[r2SCAN+rVV10 with HSE06 band edges] TiC (100)/monolayer HfS₂ (remark: this method failed a lab check: a barrier's change between two contacts, against spectra): electron injection barrier = 0.262 eV, hole injection barrier = 1.79 eV
[r2SCAN+rVV10] Pmmn CuTe(001) on Fd-3m NdMg2(111): work of separation = 1.66 J/m2, minimum atom–atom distance between film and substrate = 2.75 Å, CPD = 1.18 eV
[r²SCAN] Ga₃Zr₂ in #43: W_adh with Cu(001) (DFT, r²SCAN) = 2.21 J/m2, γ_int with Cu(001) (r2SCAN) = 1.17 J/m2, r2SCAN wetting ratio with Cu(001) = 0.634
[r²SCAN] Y on amorphous SiO2 (remark: a learned potential made the glass): WF_eff = 3.22 eV, vacuum work function of the separated metal slab = 2.92 eV
[r2SCAN+rVV10] cubic TiN (100) deposited on hexagonal Nb₂GaC (0001): work of separation = 3.05 J/m2, minimum atom–atom distance between film and substrate = 2.17 Å, CPD = -1.84 eV
[r2SCAN+rVV10 with HSE06 band edges] Nb₂CS₂/monolayer HfS₂ (remark: this method failed a lab check: a barrier's change between two contacts, against spectra): electron injection barrier = 0.786 eV, hole injection barrier = 1.27 eV
[r2SCAN+rVV10] Mo (110) on a Sr-terminated SrHfO₃ (101) substrate (remark: this method failed a lab check: a work of adhesion's change between two substrates): work of separation = 1.09 J/m2, adhesion work (no more than twice the surface energy of the metal) = 1.09 J/m2, contact angle = 133 degrees
[r2SCAN+rVV10 with HSE06 band edges] I4/mmm SrO2(001) on R-3c TeO3(01-12): valence band offset (SrO₂ relative to TeO₃) = 2.12 eV, conduction band offset (SrO₂ relative to TeO₃) = 3.67 eV